First-principles data

Q: What does r2SCAN+rVV10 give for TiIn₃Y₃Te₈ in R3̄m?
A: The density of states at the Fermi level with spin-orbit coupling is 0.13 per eV per atom.

Task: estimate the r²SCAN result for Pd₄Ba₂GeAs₃ in P4̄m2.
Answer: absorption cross section per particle volume (C_abs/V) for a small sphere immersed in water, 400 to 700 nm 30 μm²/μm³ and absorption cross section per particle volume (C_abs/V) for a small sphere immersed in water, 700 to 1350 nm 6.9 μm²/μm³

Q: What does r²SCAN give for Na₃SrO₈ in Fmmm?
A: The mean net atomic charge of Na from Bader analysis is 0.90 e, the mean net atomic charge of Sr from Bader analysis is 1.63 e and the mean net atomic charge of O from Bader analysis is -0.54 e.

Q: What does r²SCAN give for In₅Rh₂Y in Immm?
A: The ε_2^inter(0.5 eV) is 43, the ε_2^inter(0.75 eV) is 52, the ε_2^inter(1 eV) is 42, the ε_2^inter(1.25 eV) is 29, the ε_2^inter(1.5 eV) is 23 and the ε_2^inter(2 eV) is 22.

Task: estimate the r2SCAN+rVV10 result for GaIrBa₂N in P4/mmm.
Answer: ε_2^inter(0.5 eV) 90, ε_2^inter(0.75 eV) 45, ε_2^inter(1 eV) 38, ε_2^inter(1.25 eV) 25, ε_2^inter(1.5 eV) 15 and ε_2^inter(2 eV) 6.1

Task: estimate the r2SCAN+rVV10 result for C7H7BrN2O in P-1.
Answer: electron effective mass m* 2.40 m₀

Task: estimate the r²SCAN result for NbTaZr₂Ge₂ in Immm.
Answer: resistivity × MFP, worst axis 21.1 ×10⁻¹⁶ Ω m²

Task: estimate the r2SCAN+rVV10 result for Mg₂Sr₂As₃ in C2/m.
Answer: elastic modulus c44 38.1 GPa, elastic modulus c55 36.7 GPa, elastic modulus c66 31.2 GPa, elastic modulus c15 -6.5 GPa, elastic modulus c25 3.8 GPa and elastic modulus c35 -5.6 GPa

Q: What does r2SCAN+rVV10 give for BaAu2SiTe4 in I-42m?
A: The density of states at the Fermi level with spin-orbit coupling is 0.06 per eV per atom.

Q: What does r²SCAN give for SnGaSc in Cmcm?
A: The Bader volume averaged over Sc sites is 12.3 Å³, the Bader volume averaged over Ga sites is 21.7 Å³ and the Bader volume averaged over Sn sites is 28.8 Å³.

Task: estimate the r²SCAN result for ThKF₅ in C2/c.
Answer: mean atomic volume 17 Å3/atom

Task: estimate the r²SCAN result for Gd2TiMoO8 in I-4.
Answer: m_h* (ab plane) 4.2 m₀ and c-axis hole effective mass 7.9 m₀